compound	space group	case	functional	remark	result	lab value
Sc2Ta2Al3	P6/mmm	-1% biaxial strain in the (0001) plane	PET-OMat-S (machine-learned potential)	-	atomic volume 18.0 A^3/atom	-
Ni4GeSi	P-6m2	-	MACE-MPA-0 (machine-learned potential)	-	E_form -0.38 eV per atom	-
CuAlSiO4	I2_12_12_1, no. 24	under 3 GPa pressure	PBEsol	-	CBM effective mass 0.46 m_0	-
rutile tantalum(IV) oxide	P4_2/mnm, no. 136	-	r2SCAN	-	lattice constant a 4.974 Å; lattice parameter c 2.852 Å; crystal density 10.02 g/cm3; average nearest-neighbor distance ⟨d_NN⟩ 2.001 Å; d_min(O–first shell) 2.001 Å; maximum distance from O to its first-shell neighbors 2.081 Å	a = 4.709, c = 3.065 Å (tetragonal), density = 10 g/cm³ (tetragonal, 298 K)
ZrVN2	P-3m1	-4.5% biaxial strain in the (0001) plane	PBEsol	without LO-TO splitting	ω_max(Γ) 633 1/cm	-
Ru3RhCo2Al6	Cmmm, no. 65	+1.6% biaxial strain in (001), no Poisson relaxation	r2SCAN+rVV10	-	density of states within about 0.4 eV of the Fermi energy 0.545 states/eV per atom	-
trigonal elemental selenium	P3_221, no. 154	uniaxially strained by -0.8% along [11-20]	PBE+D3(BJ)	-	E(ε) − E(0) 0.131 meV/atom; axial stress under uniaxial loading (tensile positive) -0.186 GPa	-
Nb2Se5	Pbam, no. 55	under 2 GPa pressure	LDA	doubtful: it includes the strain energy of another functional's geometry	enthalpy with the I4/mmm phase taken as zero -358.5 meV/atom	-
ordered Si2.5Ge0.5C2	I-4, no. 82	-	PBE	-	C13 101.0 GPa; C33 307.7 GPa; C44 176.1 GPa; Poisson's ratio (Voigt–Reuss–Hill average) 0.174; empirical Vickers hardness estimate 21.03 GPa; longitudinal wave speed c_L in a polycrystal 9.978 km s⁻¹	-
Mo3RuPd2Si3	P3m1	-	WC	doubtful: it includes the strain energy of another functional's geometry	E_form 0.06 eV per atom	-
ordered PbS0.5Te0.5	C2/m, no. 12	+3% axial strain along [001] at fixed cross-section	PBEsol	-	hole effective mass (harmonic mean over directions) 0.134 m_0; E(ε) − E(0) 6.789 meV/atom; axial stress under uniaxial loading (tensile positive) 2.423 GPa	-
FeNiB	Ima2	+2.4% uniaxial strain along [010], other dimensions held	PET-OMat-S (machine-learned potential)	-	E(ε) − E(0) 6.039 meV/atom; axial stress under uniaxial loading (tensile positive) 8.643 GPa	-